DFT results

PBEsol run on AgSnCrSe3 in Cmcm, (010) surface, 7.2 Å film finished: net moment = 0.50 μB per atom
r2SCAN+D3(BJ) run on Hf1 S8 Sn1 V2 in Pm, 2D slab, 2 layers finished: net moment = 0.17 μB per atom
HSE06 run on CuTa2O6 in P-1, (100) surface, 10.9 Å film (remark: not the ground state) finished: net moment = 0.11 μB per atom
PBEsol run on Cr1 Cu3 Pd3(0001) in P63/m, 8.8 Å film (remark: not the ground state) finished: net moment = 0.54 μB per atom
HSE06 run on MnPt7Ge2 in I4/mmm, (100) surface, 5.9 Å film finished: net moment = 0.49 μB per atom
PBEsol run on Al1 Co1 Cu5(11-20) in R3m, 6.4 Å film finished: net moment = 0.24 μB per atom
PBEsol+SOC run on Ni3 Pt1(010) in C2/m, 3.9 Å film finished: net moment = 0.68 μB per atom
HSE06 run on K1 O6 Pb2 Ru1(010) in P21/c, 9.4 Å film finished: net moment = 0.17 μB per atom
PBEsol+SOC run on Hf3 Ir2 Mn1(110) in P4/mmm, 4.6 Å film finished: net moment = 0.37 μB per atom
HISS run on Be3 N2, (10-10) surface slab, about 7 Å thick, with Mn for the outermost Be finished: net moment = 0.67 μB per atom
PBEsol run on Al2 Fe1 Sc1 in P4/mmm (remark: doubtful: it relaxed to a cell whose proportions differ from the given one's by over 8%) finished: net moment = 0.08 μB per atom
WC run on Ba1 O6 Rh1 Te1(11-20) in P312, 10.5 Å film finished: net moment = 0.00 μB per atom
PBEsol run on B2 Co1 Fe2(101) in P4/mbm, 6.3 Å film finished: net moment = 0.85 μB per atom
HISS run on Mn1 Mo1 Nb1 Ta1(110) in P4mm, 6.6 Å film (remark: doubtful: the cells may be in different spin or electronic states, so their differences needn't come from the stated change) finished: net moment = 0.64 μB per atom
HSE06 run on Au1 Co2 Cu1 Ni1 Pt3 in P-1 finished: net moment = 0.71 μB per atom
PBEsol run on Ge1 Ti1 V1(100) in Pnma, 6.6 Å film (remark: doubtful: the cells may be in different spin or electronic states, so their differences needn't come from the stated change) finished: net moment = 0.26 μB per atom